Simulation summary

unsupported (110) nanosheet comprising 8 cationic layers of m-ZrO2 (P21/c), with 2 H2O taken up on each face per 39 Å² cell by r2SCAN+rVV10 (remark: not checked against measurements) → energy relative to the bulk monoclinic (P21/c) phase and free H2O at 0 K 86.1 meV per cation
zinc-blende gallium monoarsenide, Al(i), charge +3, no free-carrier scattering, 1e20 defects/cm³ by r2SCAN + T-matrix and Boltzmann transport (remark: this method missed its lab check on dopants that give free carriers; the defect's scattering is probably a little low) → reduction of the lattice thermal conductivity at 300 K 38 %, added thermal resistivity at 300 K 15 m K/kW
bare anatase TiO2(101), ordered monolayer of the thiol C11H24S (R-SH → RS* + H*, R = undecyl, H* on a surface anion), 5.17 molecules per nm², 2 per cell by rev-vdW-DF2 (remark: this kind of calculation missed its lab check; protons moved, so the layer isn't quite the equation's product) → monolayer thickness (from the uncoated surface's top atom to the molecules', not counting H) 13.5 Å
amorphous indium-zinc oxide (1:2 In:Zn), In atom (bonded to 6 O at 2.11 to 2.19 Å), defect-free, quenched sample 1 by r²SCAN (remark: such values missed their lab check, which had only other elements; a learned potential made the glass; the sign means little, as η is near 1) → quadrupole coupling C_Q of ¹¹⁵In 47 MHz, field-gradient asymmetry η 0.96
H-terminated Si0.5Ge0.5(001)-(2×1), pseudomorphically strained to Si (−2.0%), reaction SiCl2(g) + H* → SiHCl2* (insertion in a surface bond) at a surface Si atom, 2.36 nm² cell by r2SCAN+rVV10 (remark: one random arrangement of the alloy) → Si-Si distance at the transition state (a bond that the reaction forms) 2.34 Å, Si-H distance at the transition state (a bond that the reaction forms) 1.66 Å, Si-H distance at the transition state (a bond that the reaction breaks) 1.83 Å, lower bound on the transition state's imaginary frequency 340 cm-1
α-cristobalite SiO2(101) with 2.4 OSiMe3 and 2.4 OH per nm², N atom (in a molecule with no bond to the surface; bonded to 2 H and C; accepting an H bond from O, donating 2 H bonds to O) of intact adsorbed aniline, coverage 0.61 per nm² by r2SCAN+rVV10 (remark: one of several forms of this termination) → shortest bond length N-H 1.01 Å, longest bond length N-H 1.02 Å, bond length N-C 1.41 Å, hydrogen-bond length from H to its acceptor (accepted from O) 1.85 Å, shortest hydrogen-bond length from H to its acceptor (donated to O) 2.11 Å, height above the adsorbate-free surface's top heavy atom -1.7 Å
W_Hf point defect in suspended monolayer 1T-HfSe2 by rev-vdW-DF2 (remark: not checked against measurements) → formation energy when neutral (from bcc W and hcp Hf) 4.06 eV
gas-phase negative ion formation via e⁻ + SnH(OH)3 → Sn(OH)3⁻ + H by PBE0-D3(BJ)//ωB97X-D3(BJ) (remark: not checked against measurements) → thermochemical threshold energy at 0 K 0.03 eV
bare C54-TiSi2(001), surface Ti atom (bonded to H and 8 Si, and to C of the adsorbate; level with the adsorbate-free surface's top heavy atom) beside reacted Pt(MeCp)Me3 (split into C3H9Pt (on Si and Ti) and C6H7 (on Ti)), coverage 0.64 per nm² by r2SCAN ΔSCF on r2SCAN+rVV10 geometries (remark: its lab check passed, but had no case like this; the thin slab distorts; the surface is metastable, as it has a lower form; its calibration, in a metal, may not carry over; other products may be lower) → core-level Ti 2p3/2 binding energy (from the Fermi level, calibrated to one measured line) 454.09 eV
diamond cubic elemental silicon [Fd-3m], Si(i)–Ge(Si) complex, charge +1, spin 1/2, about Cs symmetry, nucleus: Si with 4 Si at 2.35 to 2.37 Å, 4.48 Å from the atom with the most spin, mean of 2 alike by HSE (remark: this charge is never the stable one; the isotropic part lacks core polarization) → isotropic ²⁹Si hyperfine coupling a -61.4 MHz, axial ²⁹Si hyperfine coupling b (A∥ = a + 2b) -2.45 MHz
Ag (metallic silver) [Fm-3m], free-standing (111) nanofilm (thickness 0.95 nm), 4 atomic layers, 300 K, current along [1-21] by r²SCAN (remark: not checked against measurements) → ballistic conductance per width (Fermi level shifted by -0.2 eV) 10.5 G₀/nm, ballistic conductance per width (Fermi level shifted by -0.1 eV) 10.7 G₀/nm, ballistic conductance per width (Fermi level shifted by +0.1 eV) 10.9 G₀/nm, ballistic conductance per width (Fermi level shifted by +0.2 eV) 10.9 G₀/nm
gas-phase ion-pair formation e⁻ + SiPh(OMe)3 → SiPh(OMe)2⁺ + OCH3⁻ + e⁻ by ωB97M-V//ωB97X-D3(BJ) (remark: not checked against measurements) → thermochemical threshold energy at 0 K 9.38 eV
Ag at the Σ5 (210)[001] symmetric tilt grain boundary in fcc Rh, substituting for Rh, 3.1 solute atoms per nm² by PBEsol + Landauer transport (remark: the same calculation in r2SCAN missed its lab check on pure metals' clean boundaries; may not be converged) → specific resistance added to the clean boundary's 0.095 fΩ m², specific resistance 0.412 fΩ m², mean electron reflection probability 49.1 %, Landauer conductance per area 1.191 ×10¹⁵ S/m²
polar dissociation of an isolated WF5 molecule to WF4⁺ and F⁻ by electron impact by r2SCAN-D4//ωB97X-D3(BJ) (remark: not checked against measurements) → thermochemical threshold energy at 0 K 10.28 eV
La_Zn at the 180° domain wall parallel to (21-30) in hexagonal wurtzite ZnO, an IDB* with a kink every 2½ cells, whose step moves those kinks, charge +1, one defect per 89 Å² of wall by LDA on r2SCAN+rVV10 geometries (remark: not checked against measurements) → barrier for the same area of wall without the defect 0.524 eV
gas-phase reaction SiCl2I2 → SiCl2 + I2 by ωB97M-V//PBE0-D3(BJ) (remark: this method missed its lab check on main-group barriers; the program warned about an electronic state) → activation enthalpy at 298 K (one step) 320.2 kJ/mol